orthorhombic ZnNi2O4 (zinc nickel oxide) (Imma)
functional: PBEsol
a-axis length: 5.716 Å
unit-cell parameter b: 5.763 Å
c-axis lattice parameter: 8.258 Å
ρ_calc: 6.025 g cm⁻³
average nearest-neighbor distance: 1.918 Å
smallest first-neighbour distance of oxygen: 1.899 Å

3R-niobium diselenide
functional: PBE+D3(BJ)
a-axis length: 3.416 Å
c-axis lattice parameter: 18.57 Å
ρ_calc: 6.658 g cm⁻³
average nearest-neighbor distance: 2.590 Å
smallest first-neighbour distance of niobium: 2.588 Å
maximum first-shell bond length around niobium: 2.595 Å
experiment: a = 3.45 Å (3R); NbSe2 (P63/mmc): density = 6480 kg/m³